DFT results

According to DFT-r2SCAN, PbCu(OH)4 in P1 (remark: the magnetic order is undecided) has a net magnetic moment of 0.10 μB/atom.
According to DFT-r2SCAN, Cs2CdTl7 in P4mm, #99 has a net magnetic moment of 0.00 μB/atom.
At the DFT-r2SCAN level, Na5AuBi2 in C2/m, #12 shows a net magnetic moment of 0.00 μB/atom.
According to DFT-r2SCAN, Ca2MnAs2 in Cmc2_1, #36 has a net magnetic moment of 0.00 μB/atom.
At the DFT-r2SCAN level, TlZnGaO4 in R3m, #160 shows a net magnetic moment of 0.00 μB/atom.
According to r2SCAN+U, NaCoO2 in I-42d has a net magnetic moment of 0.00 μB/atom.
At the DFT-PBE level, YPd6In in P4/mmm, #123 shows a net magnetic moment of 0.00 μB/atom.
According to r2SCAN+U, Mn3O4F in C2/c, #15 has a net magnetic moment of 0.00 μB/atom.
At the r2SCAN+rVV10 level, Ta11W3Pd2Se2 in P4mm, #99 shows a net magnetic moment of 0.00 μB/atom.
At the r2SCANh level, Li2BaSnS4 in I-42m, #121 shows a net magnetic moment of 0.00 μB/atom.
According to DFT-r2SCAN, Lu2CoSi3 in P6/mmm, #191 has a net magnetic moment of 0.00 μB/atom.
At the r2SCAN+rVV10 level, CsHg2Cl5 in C2/m, #12 shows a net magnetic moment of 0.00 μB/atom.
According to DFT-r2SCAN, K2WAs2 in Ibam has a net magnetic moment of 0.00 μB/atom.
At the DFT-r2SCAN level, ReGaSi in P3_212, #153 shows a net magnetic moment of 0.00 μB/atom.
According to DFT-r2SCAN, PaTaO5 in Pma2, #28 has a net magnetic moment of 0.00 μB/atom.
At the DFT-HSE06 level, MnWO4 in F-43m, #216 shows a net magnetic moment of 0.00 μB/atom.
At the DFT-r2SCAN level, MoAl12 in Im-3 shows a net magnetic moment of 0.00 μB/atom.
At the r2SCAN+rVV10 level, Li2Mn2OS2 in I4/mmm, #139 shows a net magnetic moment of 0.00 μB/atom.
According to PBE0, Lu4B2O9 in Cm, #8 has a net magnetic moment of 0.00 μB/atom.
According to DFT-r2SCAN, MnSeO3 in Pnma has a net magnetic moment of 0.00 μB/atom.
According to DFT-PBE, La4Pb2I in I-42d has a net magnetic moment of 0.00 μB/atom.
According to DFT-HSE06, Ba2LaOsO6 in R-3, #148 has a net magnetic moment of 0.00 μB/atom.
At the r2SCAN+U level, CuCoO3 in P1 shows a net magnetic moment of 0.20 μB/atom.
At the DFT-r2SCAN level, K4CuO4 in P-42_1c, #114 (remark: the magnetic order is undecided) shows a net magnetic moment of 0.33 μB/atom.
According to DFT-r2SCAN, Hf2Co7 in Fmmm, #69 has a net magnetic moment of 1.08 μB/atom.
At the DFT-r2SCAN level, ZrTi in P-6m2 shows a net magnetic moment of 0.00 μB/atom.
At the DFT-r2SCAN level, ThMn2AlGe in P4/nmm, #129 shows a net magnetic moment of 0.00 μB/atom.
At the r2SCAN+rVV10 level, Ac2S3 in Pnma, #62 shows a net magnetic moment of 0.00 μB/atom.
According to optB86b-vdW, α-Sm in R-3m, #166 (remark: 4f moments left out) has a net magnetic moment of 0.00 μB/atom.
At the DFT-r2SCAN level, TaRhSn in P-62c shows a net magnetic moment of 0.00 μB/atom.
According to DFT-PBE, NaLaB8 in Cmmm, #65 has a net magnetic moment of 0.00 μB/atom.
According to r2SCAN+rVV10, Tl2BiInO4 in C2/c, #15 has a net magnetic moment of 0.00 μB/atom.